Computed values

r2SCAN gives Cs4SnTeS3 (No. 160) (remark: doubtful: it includes the strain energy of another functional's geometry) a ΔH_mix relative to Cs4SnS4 (P-43m) and Cs4SnTe4 (P-43m) of 20.98 meV per atom.